DFT results

| compound | case | functional | remark | result |
|---|---|---|---|---|
| hydrogenated amorphous carbon (a-C:H) with 36% H (modelled as C96H54) | one H2 molecule, at one cell's bottleneck, centred 1.69 Å from the nearest atom of the undisturbed glass, closest contact H to H 1.77 Å | r2SCAN on r2SCAN+rVV10 geometries | the same calculation in r2SCAN+rVV10 missed its lab check on average over such films; the glass is a bond-switching model | permeation barrier (highest point on the lowest-barrier path through the glass, relative to the free gas) 0.71 eV; E_a for diffusion (highest transition state on the easiest route through the glass vs. the most stable site) 0.71 eV |
| porous organosilicate glass (SiCOH) with two methyl groups to three Si (modelled as Si27C18O45H54) | one He atom, at one cell's bottleneck, centred 2.55 Å from the nearest atom of the undisturbed glass, closest contact He to H 2.63 Å | PBE0-D3(BJ) on r2SCAN+rVV10 geometries | not checked against measurements; the glass is a bond-switching model | permeation barrier (highest point on the lowest-barrier path through the glass, relative to the free gas) -0.02 eV; E_a for diffusion (highest transition state on the easiest route through the glass vs. the most stable site) 0.01 eV |
| organosilicate glass (SiCOH) with 25% of the bridging O atoms replaced by CH2 (Si32C16O48H32 supercell) | one Kr atom, at one cell's bottleneck, in a ring of 11 Si, 3 C and 8 O atoms, centred 0.95 Å from the nearest atom of the undisturbed glass, closest contact Kr to H 2.43 Å | r2SCAN+rVV10 | not checked against measurements; the glass is a bond-switching model | permeation barrier (highest point on the lowest-barrier path through the glass, relative to the free gas) 1.59 eV; E_a for diffusion (highest transition state on the easiest route through the glass vs. the most stable site) 1.89 eV; permeation-barrier zero-point correction ΔE_ZPE 0.02 eV |
| amorphous SiO2 of ordinary density, built by bond switching | one Ar atom, at one cell's bottleneck, in a ring of 7 Si and 7 O atoms, centred 2.33 Å from the nearest atom of the undisturbed glass, closest contact Ar to O 2.58 Å | r2SCAN on r2SCAN+rVV10 geometries | the same calculation in r2SCAN+rVV10 missed its lab check on average over such films; the glass is a bond-switching model | permeation barrier (highest point on the lowest-barrier path through the glass, relative to the free gas) 1.08 eV; E_a for diffusion (highest transition state on the easiest route through the glass vs. the most stable site) 1.12 eV |
| H-containing amorphous SiOCN (11 at.% H, simulated as Si40O40N18C10H14) | one NH3 molecule, at one cell's bottleneck, in a ring of 8 Si, 1 C, 2 N and 5 O atoms, centred 2.03 Å from the nearest atom of the undisturbed glass, closest contact H to H 2.07 Å | PBE0-D3(BJ) on r2SCAN+rVV10 geometries | not checked against measurements; the glass is a bond-switching model | permeation barrier (highest point on the lowest-barrier path through the glass, relative to the free gas) 0.18 eV; E_a for diffusion (highest transition state on the easiest route through the glass vs. the most stable site) 0.92 eV |
| borophosphosilicate glass with three B and two P to 14 Si (modelled as Si28B6P4O75) | one Ne atom, at one cell's bottleneck, in a ring of 5 Si, 1 B, 1 P and 7 O atoms, centred 2.25 Å from the nearest atom of the undisturbed glass, closest contact Ne to B 2.47 Å | r2SCAN on r2SCAN+rVV10 geometries | not checked against measurements; the glass is a bond-switching model | permeation barrier (highest point on the lowest-barrier path through the glass, relative to the free gas) 0.29 eV; E_a for diffusion (highest transition state on the easiest route through the glass vs. the most stable site) 0.36 eV |
| amorphous hydrogenated silicon nitride (SiN:H) with 20 atomic percent hydrogen (simulation cell Si44N62H26) | one CH4 molecule, at one cell's bottleneck, in a ring of 6 Si and 6 N atoms, centred 1.77 Å from the nearest atom of the undisturbed glass, closest contact H to H 1.62 Å | rev-vdW-DF2 on r2SCAN+rVV10 geometries | not checked against measurements; the glass is a bond-switching model | permeation barrier (highest point on the lowest-barrier path through the glass, relative to the free gas) 3.70 eV; E_a for diffusion (highest transition state on the easiest route through the glass vs. the most stable site) 3.17 eV |
| amorphous phosphosilicate with a 1:8 phosphorus-to-silicon atom ratio (represented by Si32P4O74) | one Xe atom, at one cell's bottleneck, in a ring of 8 Si and 8 O atoms, centred 1.81 Å from the nearest atom of the undisturbed glass, closest contact Xe to O 2.74 Å | PBE0-D3(BJ) on r2SCAN+rVV10 geometries | not checked against measurements; the glass is a bond-switching model | permeation barrier (highest point on the lowest-barrier path through the glass, relative to the free gas) 2.67 eV; E_a for diffusion (highest transition state on the easiest route through the glass vs. the most stable site) 2.86 eV |
| hydrogenated amorphous silicon carbonitride (SiCN:H) with 39% H (modelled as Si36N22C28H54) | one CO molecule, at one cell's bottleneck, in a ring of 12 Si, 5 C and 7 N atoms, centred 1.38 Å from the nearest atom of the undisturbed glass, closest contact C to H 2.02 Å | rev-vdW-DF2 on r2SCAN+rVV10 geometries | not checked against measurements; the glass is a bond-switching model; for the intact gas, which may also react with the glass | permeation barrier (highest point on the lowest-barrier path through the glass, relative to the free gas) 1.40 eV; E_a for diffusion (highest transition state on the easiest route through the glass vs. the most stable site) 1.78 eV |
| hydrogenated amorphous silicon carbonitride (SiCN:H) with 21% H (modelled as Si46N32C26H28) | one Xe atom | rev-vdW-DF2 on r2SCAN+rVV10 geometries | not checked against measurements; the glass is a bond-switching model; in some cells counted from a lower form of the glass, or the gas only turns or shifts at the saddle | median E_a for permeation (highest transition state on the easiest route through the glass vs. the free gas, n = 5 cells) 4.54 eV; median diffusion activation energy E_D (5 cells, maximum along the most favourable pathway through the glass, measured from the most stable site) 4.23 eV |
| a-Si:H with 10 at.% H (H12Si108 model) | one HCl molecule, at one cell's bottleneck, in a ring of 11 Si atoms, centred 1.25 Å from the nearest atom of the undisturbed glass, closest contact H to H 1.99 Å | PBE0-D3(BJ) on r2SCAN+rVV10 geometries | not checked against measurements; a learned potential made the glass; for the intact gas, which may also react with the glass | permeation barrier (highest point on the lowest-barrier path through the glass, relative to the free gas) 2.59 eV; E_a for diffusion (highest transition state on the easiest route through the glass vs. the most stable site) 2.41 eV |
| amorphous Si40C44H60 (SiC:H, [H] = 42 at.%) | one CH4 molecule, at one cell's bottleneck, centred 1.1 Å from the nearest atom of the undisturbed glass, closest contact H to H 1.73 Å | r2SCAN on r2SCAN+rVV10 geometries | not checked against measurements; the glass is a bond-switching model | permeation barrier (highest point on the lowest-barrier path through the glass, relative to the free gas) 3.04 eV; E_a for diffusion (highest transition state on the easiest route through the glass vs. the most stable site) 2.34 eV |
| silicon oxycarbide (amorphous, 9 at% C, 0 at% H, model formula Si42C10O64) | one CH4 molecule, at one cell's bottleneck, in a ring of 10 Si, 1 C and 9 O atoms, centred 2.34 Å from the nearest atom of the undisturbed glass, closest contact H to O 2.04 Å | r2SCAN+rVV10 | not checked against measurements; the glass is a bond-switching model | permeation barrier (highest point on the lowest-barrier path through the glass, relative to the free gas) 1.18 eV; E_a for diffusion (highest transition state on the easiest route through the glass vs. the most stable site) 1.55 eV; permeation-barrier zero-point correction ΔE_ZPE 0.14 eV |
| methyl-terminated OSG (SiCOH) with Me/Si ≈ 0.33 (Si30C10O55H30 cell) | one H2 molecule, at one cell's bottleneck, centred 2.27 Å from the nearest atom of the undisturbed glass, closest contact H to H 2.19 Å | r2SCAN on r2SCAN+rVV10 geometries | not checked against measurements; the glass is a bond-switching model; the gas only turns or shifts at the saddle; the top is approximate, as no saddle converged | permeation barrier (highest point on the lowest-barrier path through the glass, relative to the free gas) 0.17 eV; E_a for diffusion (highest transition state on the easiest route through the glass vs. the most stable site) 0.21 eV |
| amorphous Si36F8O68 representing fluorosilicate glass (SiOF) with 7 at.% F | one NH3 molecule, at one cell's bottleneck, in a ring of 8 Si and 8 O atoms, centred 2.28 Å from the nearest atom of the undisturbed glass, closest contact H to O 2.07 Å | r2SCAN on r2SCAN+rVV10 geometries | not checked against measurements; the glass is a bond-switching model | permeation barrier (highest point on the lowest-barrier path through the glass, relative to the free gas) 0.33 eV; E_a for diffusion (highest transition state on the easiest route through the glass vs. the most stable site) 0.74 eV |
| glassy HfSiO4 | one N2 molecule | r2SCAN on r2SCAN+rVV10 geometries | not checked against measurements; a learned potential made the glass; in some cells what the saddle joins is unconfirmed, or the top is approximate, as no saddle converged | median E_a for permeation (highest transition state on the easiest route through the glass vs. the free gas, n = 5 cells) 2.07 eV; median diffusion activation energy E_D (5 cells, maximum along the most favourable pathway through the glass, measured from the most stable site) 1.81 eV |
| non-crystalline SiO2 with 1 mol of OH per 6 mol of Si (simulation cell Si36O75H6) | one He atom, at one cell's bottleneck, in a ring of 7 Si and 7 O atoms, centred 2.19 Å from the nearest atom of the undisturbed glass, closest contact He to O 2.42 Å | r2SCAN on r2SCAN+rVV10 geometries | not checked against measurements; the glass is a bond-switching model | permeation barrier (highest point on the lowest-barrier path through the glass, relative to the free gas) 0.21 eV; E_a for diffusion (highest transition state on the easiest route through the glass vs. the most stable site) 0.21 eV |
| amorphous Ta2O5 | one H2O molecule, at one cell's bottleneck, in a ring of 5 Ta and 5 O atoms, centred 1.7 Å from the nearest atom of the undisturbed glass, closest contact H to O 1.77 Å | r2SCAN+rVV10 | not checked against measurements; a learned potential made the glass; for the intact gas, which may also react with the glass; a lower path may be missing | permeation barrier (highest point on the lowest-barrier path through the glass, relative to the free gas) 0.99 eV; E_a for diffusion (highest transition state on the easiest route through the glass vs. the most stable site) 2.22 eV; permeation-barrier zero-point correction ΔE_ZPE 0.13 eV |
| amorphous Si4O5N2 | one Xe atom, at one cell's bottleneck, in a ring of 6 Si, 1 N and 5 O atoms, centred 1.95 Å from the nearest atom of the undisturbed glass, closest contact Xe to O 2.69 Å | r2SCAN on r2SCAN+rVV10 geometries | not checked against measurements; a learned potential made the glass | permeation barrier (highest point on the lowest-barrier path through the glass, relative to the free gas) 5.03 eV; E_a for diffusion (highest transition state on the easiest route through the glass vs. the most stable site) 4.83 eV |
| glassy Si3N4 | one H2 molecule, at one cell's bottleneck, centred 1.38 Å from the nearest atom of the undisturbed glass, closest contact H to N 1.92 Å | r2SCAN on r2SCAN+rVV10 geometries | not checked against measurements; a learned potential made the glass; for the intact gas, which may also react with the glass; the gas reacts beyond the saddle | permeation barrier (highest point on the lowest-barrier path through the glass, relative to the free gas) 2.81 eV; E_a for diffusion (highest transition state on the easiest route through the glass vs. the most stable site) 2.63 eV |
| organosilicate glass (SiCOH) with CH3/Si = 1 (Si22C22O33H66 model) | one Ar atom | r2SCAN+rVV10 | not checked against measurements; the glass is a bond-switching model; in some cells the top is approximate, as no saddle converged, or the gas only turns or shifts at the saddle, or one of the path's saddles is unconfirmed, so the barrier may be too low | median E_a for permeation (highest transition state on the easiest route through the glass vs. the free gas, n = 5 cells) 0.25 eV; permeation activation energy E_P including zero-point energy (highest point of the easiest path across the glass, gas-phase reference, 5-cell median) 0.26 eV; median diffusion activation energy E_D (5 cells, maximum along the most favourable pathway through the glass, measured from the most stable site) 0.43 eV; ZPE-corrected diffusion barrier (highest point on the lowest-barrier path through the glass, relative to the most stable site, median of 5 cells) 0.43 eV |